Calculations on Cu6V2S4TeSe3 in Cm (-0.5% biaxial strain in the (001) plane) with DFT (r2SCAN) (remark: doubtful) yield a m<sub>e</sub>* of 1.61 m₀. With rVV10, we obtain for C8H8I4 in P21/c a m<sub>e</sub>* of 1.77 m₀. With DFT (r2SCAN), we obtain for Ge6 S1 Se3 Te2 in P3m1, no. 156 a m<sub>e</sub>* of 0.25 m₀. Calculations on C<sub>8</sub>H<sub>7</sub>AsO<sub>2</sub> in P2<sub>1</sub>, no. 4 with HSE06+D3(BJ) yield a m<sub>e</sub>* of 2.54 m₀. Calculations on X2-yttrium oxyorthosilicate in C2/c, no. 15 with DFT-PBEsol yield a m<sub>e</sub>* of 0.54 m₀. With SCAN, we obtain for La3Au3Sb2AsH3 in R3 (remark: doubtful: the gap is so narrow that the bands may be inverted) a m<sub>e</sub>* of 0.52 m₀. With DFT-PBEsol, we obtain for Ba2 Pb1 Te3 in P-3m1, no. 164 (+2% equibiaxial strain in (0001), other strain components zero) a m<sub>e</sub>* of 0.24 m₀. With TASK, we obtain for SrSbAsO6 in P312 a m<sub>e</sub>* of 0.56 m₀. Calculations on Mg2 S7 Zn5 in R3m, no. 160 with DFT-PBEsol yield a m<sub>e</sub>* of 0.19 m₀. Calculations on titanium(IV) oxide in P3<sub>1</sub>21, no. 152 with AM05+U yield a m<sub>e</sub>* of 1.33 m₀. When TiO2 (anatase, I41/amd) is measured, the electron mass is 1 m_e (smallest effective mass, slightly oxygen-deficient). Calculations on Ni2 Si2 Ti1 Zr1 in P-4m2, no. 115 with N12 (remark: doubtful) yield a m<sub>e</sub>* of 0.56 m₀. With DFT-PBEsol, we obtain for In1 Pt2 Sb1 Ti2 in I-42d, no. 122 (+2.4% equibiaxial strain in (001), other strain components zero) (remark: doubtful) a m<sub>e</sub>* of 0.75 m₀. With MS-B86bl, we obtain for Be1 Se4 Zn3 in P-43m, no. 215 a m<sub>e</sub>* of 0.15 m₀. With DFT-PBEsol, we obtain for Ge4 Mn1 S5 in I4, no. 79 (remark: not the ground state; doubtful: the gap is so narrow that the bands may be inverted) a m<sub>e</sub>* of 0.23 m₀. With DFT (r2SCAN), we obtain for K2 Li1 Na1 O4 Pb1 in Cm, no. 8 a m<sub>e</sub>* of 0.44 m₀. With DFT (r2SCAN), we obtain for Bi1 Cu2 O2 Se2 Y1 in Cm, no. 8 a m<sub>e</sub>* of 0.34 m₀. With mTASK, we obtain for N2 Nb1 O4 Sr2 Ta1 in P4cc, no. 103 (at 7.5 gigapascals) a m<sub>e</sub>* of 0.57 m₀. Calculations on Ag3 F1 S3 Te1 in R3m, no. 160 with TASK (remark: doubtful) yield a m<sub>e</sub>* of 0.52 m₀. Calculations on Cl3 Cs1 Li2 in P-4m2, no. 115 with MN12-SX yield a m<sub>e</sub>* of 0.43 m₀. With DFT-PBEsol, we obtain for Ca2ScAgS4 in P2/m (+2.4% uniaxial strain along [100], other dimensions held) (remark: doubtful: the gap is so narrow that the bands may be inverted) a m<sub>e</sub>* of 0.55 m₀. Calculations on RbY2TlSe4 in P-6m2 with hybrid DFT (HSE06) yield a m<sub>e</sub>* of 0.68 m₀. Calculations on Bi3SbO2S4 in Cm with DFT (LDA) (remark: doubtful) yield a m<sub>e</sub>* of 0.30 m₀. Calculations on CBrN in Pmmn (at 1.5 GPa) with TASK (remark: doubtful) yield a m<sub>e</sub>* of 1.07 m₀. With rVV10, we obtain for C<sub>10</sub>H<sub>10</sub>Br<sub>4</sub>N<sub>2</sub>Pt in C2/m, no. 12 (shear strain of +1.5% between the [001] and [010] directions) a m<sub>e</sub>* of 2.78 m₀. With DFT-PBEsol, we obtain for Ga2 Se6 Zn3 in R3, no. 146 (+1% (10-10) biaxial strain) a m<sub>e</sub>* of 0.13 m₀. With DFT (r2SCAN), we obtain for Mg1 O3 V1 in Cmcm, no. 63 (-3% (010) biaxial strain) a m<sub>e</sub>* of 2.29 m₀. Calculations on C22H12N2O2S in P-1 (at 2 GPa) with r2SCAN+D3(BJ) (remark: doubtful) yield a m<sub>e</sub>* of 3.80 m₀. Calculations on Br3 Cd1 Li1 in C2/m, no. 12 with vdW-DF3-opt1 yield a m<sub>e</sub>* of 0.36 m₀. With r2SCAN+D4, we obtain for C<sub>12</sub>H<sub>8</sub>N<sub>2</sub>O<sub>4</sub> in P-1, no. 2 (at 1 gigapascals) a m<sub>e</sub>* of 0.94 m₀. Calculations on Al2 As1 Ga3 P4 in R3m, no. 160 with DFT (r2SCAN) yield a m<sub>e</sub>* of 0.36 m₀. With HSE06+D3, we obtain for Br2 Cl2 Na1 Tl1 in Cm, no. 8 a m<sub>e</sub>* of 0.50 m₀. Calculations on Al2 In2 S1 Te3 in P3m1, no. 156 (+2% equibiaxial strain in (0001), other strain components zero) with N12 yield a m<sub>e</sub>* of 0.18 m₀.